Formula & Space group & Case & Theory & Remark & Result \\
\hline
Cu2 Rh1 Ti1 & I4/mmm & +3% [100] uniaxial strain & DFT-PBEsol & - & near-Fermi-level density of states (DOS, window half-width ≈ 0.2 eV) 0.429 states/eV per atom; mean Fermi speed 3.747 10⁵ m/s; energy relative to the unstrained structure 4.266 meV/atom; uniaxial stress (+ tensile, − compressive) 3.922 GPa \\
RbPrS2 & R-3m & - & DFT (LDA) & - & near-Fermi-level density of states (DOS, window half-width ≈ 0.2 eV) 2.851 states/eV per atom; mean Fermi speed 0.324 10⁵ m/s; spin polarization ratio near the Fermi energy 100 %; maximum atom-resolved spin moment 2.002 μB \\
Au1 Ca1 Ga1 Zn2 & I4mm & - & rev-vdW-DF2 & - & near-Fermi-level density of states (DOS, window half-width ≈ 0.2 eV) 0.457 states/eV per atom \\
Mo3 Ni1 W2 & Cm & - & AM05 & - & near-Fermi-level density of states (DOS, window half-width ≈ 0.2 eV) 0.839 states/eV per atom \\
Ag2 Pt3 Ti1 & Cmmm & - & r2SCAN+SOC & - & near-Fermi-level density of states (DOS, window half-width ≈ 0.2 eV) 0.419 states/eV per atom \\
Ir1 La1 Pd1 & Imma & - & DFT-r2SCAN & - & near-Fermi-level density of states (DOS, window half-width ≈ 0.2 eV) 0.601 states/eV per atom \\
Mo1 Nb2 Se4 Te2 & P3m1 & - & rVV10 & - & near-Fermi-level density of states (DOS, window half-width ≈ 0.2 eV) 0.698 states/eV per atom; spin polarization ratio near the Fermi energy -20.16 %; maximum atom-resolved spin moment 0.338 μB \\
Rb2CuPo2 & Ibam & +1% biaxial strain in the (001) plane & DFT-HSE06 & - & near-Fermi-level density of states (DOS, window half-width ≈ 0.2 eV) 0.613 states/eV per atom \\
V2Pd3Zn & P4/mmm & - & DFT-r2SCAN & - & near-Fermi-level density of states (DOS, window half-width ≈ 0.2 eV) 0.716 states/eV per atom \\
Cu2 Ge1 Se3 Te1 Zn1 & Cm & - & DFT-PBEsol & - & near-Fermi-level density of states (DOS, window half-width ≈ 0.2 eV) 0.072 states/eV per atom \\
Co2 Ru3 & I4/mmm & - & DFT-r2SCAN & doubtful: it relaxed to a cell whose proportions differ from the given one's by over 8% & near-Fermi-level density of states (DOS, window half-width ≈ 0.2 eV) 0.972 states/eV per atom; spin polarization ratio near the Fermi energy -21.36 %; maximum atom-resolved spin moment 2.055 μB; M_orb for the most magnetic atomic species 0.075 μB \\
Fe2 Sb3 & R-3c & - & DFT-HSE06 & - & near-Fermi-level density of states (DOS, window half-width ≈ 0.2 eV) 0.296 states/eV per atom; spin polarization ratio near the Fermi energy 16.16 %; maximum atom-resolved spin moment 3.066 μB \\
Cu2 Ni1 Sn1 & P4/mmm & -1.5% [110] uniaxial strain & DFT-PBEsol & - & near-Fermi-level density of states (DOS, window half-width ≈ 0.2 eV) 0.430 states/eV per atom; mean Fermi speed 7.182 10⁵ m/s; energy relative to the unstrained structure 1.621 meV/atom; uniaxial stress (+ tensile, − compressive) -2.810 GPa \\
Co4 In2 La1 Y2 & C2/m & - & DFT-r2SCAN & doubtful: the average over energy may be far from the value at the Fermi level itself, and can even change the other way & near-Fermi-level density of states (DOS, window half-width ≈ 0.2 eV) 0.721 states/eV per atom \\
B4 Fe2 Mo1 & Immm & biaxially strained by -2% in the (001) plane & DFT-r2SCAN & - & near-Fermi-level density of states (DOS, window half-width ≈ 0.2 eV) 0.432 states/eV per atom; spin polarization ratio near the Fermi energy -35.41 %; maximum atom-resolved spin moment 1.325 μB; energy relative to the unstrained structure 13.35 meV/atom; mean in-plane normal stress in the tension-positive convention -13.26 GPa \\
Ba1 Ir2 Tl5 & Immm & under 4.5 GPa & DFT-r2SCAN & - & near-Fermi-level density of states (DOS, window half-width ≈ 0.2 eV) 0.421 states/eV per atom \\
Cu1 Ta1 Te2 & P2_1/m & - & DFT-r2SCAN & - & near-Fermi-level density of states (DOS, window half-width ≈ 0.2 eV) 0.283 states/eV per atom \\
Nb2 Ti1 & Cmcm & - & DFT-HSE06 & - & near-Fermi-level density of states (DOS, window half-width ≈ 0.2 eV) 1.000 states/eV per atom \\
Cr1 Mn1 W2 & Fm-3m & lattice parameters set to Nb2CrMn values & DFT-r2SCAN & - & near-Fermi-level density of states (DOS, window half-width ≈ 0.2 eV) 0.766 states/eV per atom; mean Fermi speed 3.666 10⁵ m/s; spin polarization ratio near the Fermi energy 53.34 %; G_VRH 88.86 GPa; polycrystalline Young's modulus (Hill) 229.8 GPa; single-crystal elastic constant C11 296.1 GPa \\
chromium gallium carbide MAX phase & - & biaxially strained by -3% in the (0001) plane, cell otherwise fixed & DFT-r2SCAN & - & near-Fermi-level density of states (DOS, window half-width ≈ 0.2 eV) 0.609 states/eV per atom; energy relative to the unstrained structure 31.23 meV/atom; mean in-plane normal stress in the tension-positive convention -16.39 GPa \\
Ag1 Cu8 & R-3 & - & DFT (LDA) & doubtful & near-Fermi-level density of states (DOS, window half-width ≈ 0.2 eV) 0.301 states/eV per atom \\
Al2 W5 & R-3m & - & DFT-PBEsol & - & near-Fermi-level density of states (DOS, window half-width ≈ 0.2 eV) 0.772 states/eV per atom; G_VRH 77.52 GPa; polycrystalline Young's modulus (Hill) 208.7 GPa; single-crystal elastic constant C11 386.1 GPa; single-crystal elastic constant C12 166.2 GPa; single-crystal elastic constant C13 116.9 GPa \\
Al2 Mo4 Nb3 & P-3m1 & -3% [1-100] uniaxial strain & DFT-PBEsol & - & near-Fermi-level density of states (DOS, window half-width ≈ 0.2 eV) 0.649 states/eV per atom; energy relative to the unstrained structure 8.791 meV/atom; uniaxial stress (+ tensile, − compressive) -5.960 GPa \\
Bi1 Pd6 Sc1 & P4/mmm & - & DFT-HSE06 & - & near-Fermi-level density of states (DOS, window half-width ≈ 0.2 eV) 0.257 states/eV per atom \\